[rev-vdW-DF2] surface reaction N2H4(ads) + F(ads) → NH2NH(ads) + HF(ads) on Mo(321) (remark: this method missed its lab check): E_a relative to separately adsorbed reactants = 1.33 eV
[r2SCAN+rVV10//rev-vdW-DF2] reaction dmbd* + O* → CH3C(CH2)C(CH2)CH2* + OH* on Ru(10-15), dmbd: 2,3-dimethylbutadiene (remark: the same calculation in rev-vdW-DF2 missed its lab check): E_a relative to separately adsorbed reactants = 1.80 eV
[rev-vdW-DF2] surface reaction Ir(C2H5)(CO)3(ads) + H(ads) → Ir(CO)3(ads) + C2H6(ads) on Ir(111) (remark: this method missed its lab check; a ligand is bound by another atom than usual; the barrier may be far too high, as the path may not begin at the reactant's lowest pose; only an estimate, as no saddle converged): E_a relative to separately adsorbed reactants = 1.18 eV
[r2SCAN+rVV10//rev-vdW-DF2] the reaction Rh(MeCp)(chd)* + H* → Rh(chd)* + MeCpH* on Rh(111), MeCpH: 1-methylcyclopentadiene, chd: 1,3-cyclohexadiene (remark: the same calculation in rev-vdW-DF2 missed its lab check; the saddle is only one stage's, and another may be higher; DFT didn't follow the whole path; the saddle is mainly another motion than the bond's breaking; the slab's lower magnetic state isn't used): E_a relative to separately adsorbed reactants = 0.99 eV